Simulation summary

- Sc5Ti3N8 in R-3m, (01-12) slab, terminated by Sc3TiN4 over Sc2Ti2N4: r2SCAN meta-GGA WF 2.32 eV
- Sr3CuFe2O8 in Pmmm, (001) slab, terminated by half a layer of CuO over O: r2SCAN meta-GGA WF 5.13 eV